A hydroxyl's O at interstitial H (charge +1) in amorphous InGaZnO4 of low density (5.53 g/cm³) was studied in LAK with a full core hole on r2SCAN geometries (remark: such values missed their lab check; a learned potential made the glass; some sites aren't minima in HSE06; some sites include a lasting rearrangement of the glass), where its shift of the centroid of the O K-edge absorption (relative to the same atom without the defect, mean over 16 sites) equals 0.89 eV, its shift of the centroid of the O K-edge absorption (relative to the same atom without the defect, lowest of 16 sites) equals 0.58 eV, its shift of the centroid of the O K-edge absorption (relative to the same atom without the defect, highest of 16 sites) equals 1.33 eV and its scatter (1σ) of the shift of the centroid of the O K-edge absorption (over 16 sites) equals 0.25 eV.